Calculated properties

With r2SCAN+rVV10, we obtain for the reaction O-H* + VO(OiPr)3 → O-VO(OiPr)2* + iPrOH (first ligand exchange) on hydroxylated monoclinic-phase HfO2 (-111), OH site density 2.3 per nm² terminal plus 2.3 per nm² bridging (1.31 nm² slab cell) a ΔZPE‡ (transition state minus adsorbed state) of -0.05 eV, a zero-point correction to E_TS, with the separated reactants as the zero of energy of -0.04 eV, a zero-point correction to E_ads before reaction of 0.01 eV and a ZPE(separated products) − ZPE(separated reactants) of 0.02 eV.
Calculations on the reaction SiH4(g) + H* → SiH3* + H2(g) (exchange with a surface group; the molecule's Si atom gives one of its own H atoms to the leaving group, and takes the surface's) at a surface N adatom on 2×2-reconstructed InN(0001) surface with N adatoms and H coverage (1.30 nm² slab cell) with r2SCAN+rVV10 yield a zero-point contribution to the activation energy from an intermediate of -0.23 eV, a zero-point correction to E_TS, with the separated reactants as the zero of energy of -0.24 eV, a zero-point correction to E_ads before reaction of 0.03 eV and a ZPE(separated products) − ZPE(separated reactants) of -0.16 eV.
Calculations on the etch step (*O)2SiF2 + HCl(g) → (*O)SiClF2 + *OH (HCl breaking the Si-O back bond; once the site has reacted with 2 HF) on bare α-quartz SiO2(0001), closed by siloxane bridges (1.44 nm² cell) with r2SCAN+rVV10 yield a ΔZPE‡ (relative to the adsorbed state) of -0.04 eV, a ZPE correction to E_TS (referenced to the separated reactants) of 0.00 eV, a ΔZPE for reactant adsorption of 0.04 eV and a ΔZPE of reaction, from isolated reactants to product of 0.12 eV.
With r2SCAN+rVV10, we obtain for the reaction O-H* + LaCp3 → O-La(C5H5)2* + CpH (first ligand exchange) on hydroxylated α-Al2O3(0001), with 15.3 bridging OH per nm² (1.37 nm² cell) a zero-point correction to the barrier height measured from the adsorbed reactants of -0.14 eV, a ΔZPE‡ relative to the separated reactants of -0.15 eV and a ZPE contribution to ΔE_rxn (separated products relative to separated reactants) of -0.05 eV.
Calculations on the reaction H2S(g) → SH* + H* (dissociative adsorption; SH goes to the In atom and H to the P atom) at two top atoms that face each other across a trough (bare In and bare P) on bare (110) face of InP (periodic cell with a 1.47 nm² cross section) with r2SCAN+rVV10 yield a zero-point correction to the barrier height measured from the adsorbed reactants of -0.09 eV, a ΔZPE‡ relative to the separated reactants of -0.03 eV, a zero-point correction to the adsorption energy of the unreacted molecule of 0.06 eV and a ΔZPE of reaction from the separated reactants to the product of 0.05 eV.
With r2SCAN+rVV10, we obtain for the ligand transfer F* + AlH(CH3)2 → H* + AlF(CH3)2, which hands H to a top Al atom (originally bonded to 5 F) on amorphous-phase AlF3 (lateral cell area of 1.39 nm²) (remark: one site of one small amorphous model) a zero-point energy correction to the activation barrier, relative to the adsorbed state of -0.05 eV, a ZPE(TS) − ZPE(separated reactants) of 0.07 eV, a ΔZPE of adsorption before reaction of 0.11 eV and a ZPVE correction to ΔE_rxn (separated products relative to separated reactants) of 0.02 eV.